## hydroxylated α-cristobalite SiO<sub>2</sub>(101) (single silanols, 4.9 OH/nm²), reaction O-AlMeCl* + H → O-AlCl(CH2)* + H2 (hydrogen abstraction by a radical; following O-H* + AlMe2Cl → O-AlMeCl* + CH4; the grafted Al is bonded to one O and one OH of the surface), lateral cell size 1.63 nm²
r2SCAN+rVV10 results
remark: no other adsorption site was searched
ΔZPE_ads (pre-reaction state): 0.04 eV

## C [Fd-3m], substitutional lithium dopant, charge +1, spin 1, about C3v symmetry, nucleus: C with 4 C at 1.54 to 1.55 Å, 2.36 Å from the atom with the most spin, mean of 3 alike
hybrid DFT (HSE06) results
remark: may be spin-contaminated
isotropic ¹³C hyperfine coupling constant: 14.1 MHz
anisotropic ¹³C HFC A<sub>aniso</sub> (A∥ = A<sub>iso</sub> + 2A_aniso): 2.88 MHz
integrated spin magnetization in the atom's Voronoi volume: 0.041 electrons
PAW-sphere s spin population of the atom: 0.005 electrons
atomic p spin population ρ<sub>p</sub> (PAW sphere): 0.027 electrons

## m-HfO<sub>2</sub>, pair made of scandium substituting for hafnium and tungsten substituting for hafnium, lowest formation energy configuration for each q
DFT (r2SCAN) results
remark: not checked against measurements
(-1/0) acceptor level above the valence band: 3.04 eV
dε(0/-1)/dP, referenced to the VBM: 18 meV/GPa
pressure coefficient of E<sub>C</sub> − ε(0/-1): -12 meV/GPa

## hydroxylated anatase TiO2(001), with 4.7 terminal OH per nm², C atom (in C4H10AlO; bonded to 3 H and C; one of 2 alike) of the adsorbed product of the step O-H* + AlMe2(OiPr) → O-AlMe(OiPr)* + CH4, coverage 0.78 per nm²
HSE06 ΔSCF on r2SCAN+rVV10 geometries results
remark: not checked against measurements; the real surface's full reconstruction is left out; the product may have lower forms
ΔE<sub>B</sub>(C 1s) vs. C bonded to 3 H and C in AlMe2(OiPr)(g): -0.33 eV